{"formula": "wurtzite AlN", "sg": "P63mc", "case": "Ga on Al's site next to Ti on Al's site, charge 0, spin 1/2, about C1 symmetry, nucleus: Al with 4 N at 1.87 to 1.90 Å, 3.15 Å from the atom with the most spin", "xc": "DFT-HSE06", "remark": "the isotropic part lacks core polarization", "isotropic component of the aluminum-27 hyperfine interaction [MHz]": 13.2, "b(²⁷Al) = (A_∥ − A_iso)/2 [MHz]": 1.15}